With r2SCAN meta-GGA, we obtain for trigonal SrRhTeO6 [P-31c] a site moments (Rh) of 0.51 μB.

With r2SCAN+rVV10, we obtain for trigonal CrSeBr [P3m1] a site moments (Cr) of 2.95 μB and a site moments (Se) of -0.17 μB.

With r2SCAN meta-GGA, we obtain for monoclinic Sr2CdRuO6 [C2/m] a site moments (Ru) of 1.09 μB.

Calculations on rhombohedral K4PaNp3S8 [R-3m] with r2SCAN+rVV10 yield a site moments (Pa) of 1.09 μB and a site moments (Np) of 3.69 μB.

With r2SCAN meta-GGA, we obtain for tetragonal Cs2RhF6 [I4/mmm] a site moments (Rh) of 0.58 μB.

Calculations on TlMgFe2Cl8 [P-1] with r2SCAN+U+rVV10 yield a site moments (Fe) of 3.71 μB.

With r2SCAN meta-GGA, we obtain for triclinic Na4PuO4(OH)3·2H2O [P-1] a site moments (Pu) of 0.98 μB.

With r2SCAN meta-GGA, we obtain for rhombohedral Mn4CrS8 [R-3m] a site moments (Cr) of 2.99 μB.